Sc₂Ga₃AlN₆ (space group P3m1, No. 156); PBEsol; unit-cell edge length a 3.045 Å; unit-cell parameter c 14.70 Å
Sn₂ZrPtS₄Se₄, point defect Sn_Se⁰ (next to 1 Pt and 2 Sn) in a sheet, 36 atoms per supercell; PBEsol (remark: doubtful); conduction band minimum below the vacuum level 5.18 eV
alpha-GeTe (112̄0) surface (space group R3m, No. 160), 10.4 Å thin film; PBE0@PBE; calculated energy band gap 1.36 eV [experimental value: bulk GeTe (R3m): optical gap = 0.5 eV]
skippenite (Bi₂Se₂Te) (space group R3̄m, No. 166), point defect V_Se⁰, 35 atoms per supercell, pure elements as reference; PET-OMat-S+D3(BJ) (machine-learned potential); ΔEf 1.69 eV
TiVSi₄ (010) surface (space group Amm2, No. 38), 8.6 Å thin film; rVV10 (remark: doubtful: it includes the strain energy of another functional's geometry); γ_surf 1.80 J/m^2
In2AlGaO6 (space group Cm); LAK; me* 0.29 m₀
Hf₂ZrS₆, point defect P_S (next to 3 Hf) in a sheet, 1 out of 18; PBEsol (remark: doubtful); substitutional energy 2.76 eV
PdGa₅ (space group I4/mcm, No. 140), point defect Si_Ga (2-fold site), 1 out of 20; r2SCAN; DOS near EF (about ±0.4 eV) 0.225 states/eV per atom
GeSb2Se4, As substituting for Se (next to 3 Ge) in a sheet, 1 in 16; r2SCAN (remark: doubtful: it includes the strain energy of another functional's geometry); substitutional energy 1.14 eV
CaHfNi2C2 (space group P-4m2), neutral Hf vacancy, 24-atom cell, from the pure elements; SevenNet-l3i5 (machine-learned potential); ΔEf 5.62 eV
Zr₂NbN₃ (101̄0) surface (space group P3̄m1, No. 164), 11.1 Å thin film; PBE; DOS near EF (about ±0.2 eV) 0.465 states/eV per atom
Ir₃Rh (100) surface (space group I4/mmm, No. 139), 3.8 Å thin film; PBEsol; DOS near EF (about ±0.2 eV) 2.030 states/eV per atom
6H-ZnS (101̄0) surface (space group P6₃mc, No. 186), 10.9 Å thin film; PET-OMAD-S (machine-learned potential); γ_surf 0.86 J/m^2
InSb-I, point defect V_Sb⁰, 32 atoms per supercell; PBE; calculated widest band gap in the vicinity of the Fermi level 0.202 eV; calculated HOMO-LUMO energy gap ΔEHL 0.000 eV [experimental value: undoped InSb (ZnS type, F-43m): band gap = 0.17 eV (298 K)]
rock-salt TiN, point defect P_N, 1 out of 16; PBE; substitutional energy 3.86 eV
ZrNbN₂ (space group P4/mmm, No. 123); PBEsol (remark: doubtful: it includes the strain energy of another functional's geometry); enthalpy of mixing ΔH_mix from the Fm3̄m end members ZrN and NbN 5.034 meV atom⁻¹
SnPb₃TeSe₃ (space group Cm, No. 8), point defect Sb_Te, 1 out of 4; PBE (remark: doubtful); substitutional energy 0.90 eV
GeSiO₄ (100) surface (space group Cmmm, No. 65), 9.1 Å thin film; HSE06@PBE; conduction band minimum below the vacuum level 4.59 eV
B20 PtAl, point defect Al_Pt⁰, 32 atoms per supercell; r2SCAN; DOS near EF (about ±0.4 eV) 0.163 states/eV per atom
GaAl₄P₅ (100) surface (space group I4̄, No. 82), 17.3 Å thin film; PBE (remark: doubtful: it includes the strain energy of another functional's geometry); γ_surf 1.49 J/m^2
HfZrN₂ (112̄0) surface (space group P6̄m2, No. 187), 7.9 Å thin film; PBEsol; γ_surf 2.83 J/m^2
Pd₂Cu₃ (space group R3̄m, No. 166); PET-OMat-S (machine-learned potential); volume 13.4 Å³ per atom
Ge₂CO₂ (space group I4̄m2, No. 119), point defect Ge_C⁰, 25 atoms per supercell, pure elements as reference; PBE+D3(BJ); ΔEf 3.02 eV
HfTa2Ge2Si4 (space group C222), (001) surface, 20.1 Å film; PBEsol; DOS near EF (about ±0.2 eV) 0.429 states/eV per atom